PBE run on Ta3CN2 [Amm2], (010) surface, film 9.2 angstroms in thickness finished: density of states within about 0.2 eV of the Fermi level = 0.475 states/eV per atom
r²SCAN+rVV10 run on AlNi [R-3m], (10-10) surface, film 5.5 angstroms in thickness finished: density of states within about 0.2 eV of the Fermi level = 0.687 states/eV per atom
r2SCAN run on Fe3CoNi2 [C2/m] finished: density of states within about 0.2 eV of the Fermi level = 0.824 states/eV per atom, spin polarisation near the Fermi level = -67.29 %, largest spin moment on one atom = 2.920 μB
LDA run on FeMn [P4/mmm], (110) surface, film 6.9 angstroms in thickness (remark: doubtful) finished: density of states within about 0.2 eV of the Fermi level = 1.673 states/eV per atom
rev-vdW-DF2 run on 3R-NbS2 [R3m], sheet, 4-layer-thick film finished: density of states within about 0.2 eV of the Fermi level = 0.926 states/eV per atom
r2SCAN run on GeSb2Se4 [R-3m], (10-11) surface, film 10.6 angstroms in thickness (remark: doubtful) finished: density of states within about 0.2 eV of the Fermi level = 0.389 states/eV per atom
LDA run on TiZrGe2Si2 [C2], (100) surface, film 8.7 angstroms in thickness finished: density of states within about 0.2 eV of the Fermi level = 0.459 states/eV per atom
r2SCAN run on 1T-PdTe2, (11-20) surface, film 10.1 angstroms in thickness finished: density of states within about 0.2 eV of the Fermi level = 0.460 states/eV per atom
PBEsol run on Cu2NI [C2], (100) surface, film 9.3 angstroms in thickness (remark: doubtful) finished: density of states within about 0.2 eV of the Fermi level = 0.360 states/eV per atom
PBEsol run on NbTaN [P3m1], (11-20) surface, film 6.2 angstroms in thickness finished: density of states within about 0.2 eV of the Fermi level = 0.777 states/eV per atom
r²SCAN+D3(BJ) run on 1T-TiSe2 finished: density of states within about 0.2 eV of the Fermi level = 0.229 states/eV per atom, mean Fermi velocity = 3.237 10⁵ m/s
optB88-vdW run on PtAs2 [C2/m], (001) surface, film 11.0 angstroms in thickness finished: density of states within about 0.2 eV of the Fermi level = 0.423 states/eV per atom